## Pb3SnS4 [C2/c]
GGA-PBEsol results
ΔE relative to the C2/m ordered structure (42% unlike pairs): -0.034 meV atom⁻¹